Computed values

Crystal; Symmetry; Theory; Perceptual lightness L*; Colour parameter a*; Colour coordinate b*; CIELAB chroma C*
CaYPd6; P-6m2, #187; DFT (r2SCAN); 73; -1; -4; 4